Simulation summary

According to DD-RSH-CAM with spin-orbit coupling, TlGaO₂ (R32) has a calculated band gap of 3.39 eV.

According to DFT (r2SCAN), Sr₂HgGe (Fm3̄m) (temperature: 300) has a c-axis lattice thermal conductivity at 300 K from the Boltzmann transport equation with r2SCAN of 0.94 W/mK.

At the HSE06 with independent particles, at long wavelengths level, Li₃LaAt₆ (C2/m) (wavelength: 193) shows a long-wavelength refractive index (HSE06-IPA) of 2.18 and a long-wavelength birefringence in the independent-particle approximation with HSE06 bands of 0.021.

According to DFT-PBEsol, NaSc2ZrO2N2 (R-3m) has a crystal density of 4.75 g/cm3, a decomposition energy ΔE_d (compound minus competing phases) of 20 meV per atom and a DOS at the Fermi level of 0.12 per eV per atom.

According to DFT (r2SCAN), GaMo₄O₆ (P4/mbm) has a calculated band gap of 0.00 eV.

According to DFT (r2SCAN), NaBa₂CaHf₃TaO₁₂ (P1) has a crystal density of 7.60 g/cm3, a decomposition energy ΔE_d (compound minus competing phases) of 36 meV per atom and an E_coh of 6.85 eV/atom.

According to r2SCAN+rVV10, the (10-11) surface of Cu2MgTe2 (R-3m) has a surface energy γ of 0.47 J m⁻².

At the hybrid DFT (HSE06) level, Mg₂SeS (Pna2₁) shows a largest principal value of the lattice thermal conductivity tensor at 300 K (HSE06, phonon BTE) of 11.46 W/mK.